Simulation summary

| Crystal | Symmetry | System | Functional | HSE06 mean phonon thermal conductivity κph from the Boltzmann transport equation for 20 nm grains at room temperature with the mass of one atomic species altered [W m⁻¹ K⁻¹] |
|---|---|---|---|---|
| Er1 H1 S1 | P-6m2, hexagonal | temperature: 300, grain: 20, mass of: S, mass: 79.0 | Boltzmann equation in the hybrid HSE06, with S's mass set to 79 | 6.61 |